First-principles data

When Sn3ZnS4 [R-3m] is calculated with HSE, the density of electronic states g(E) within roughly 0.2 eV on either side of the Fermi level is 0.032 states/eV per atom.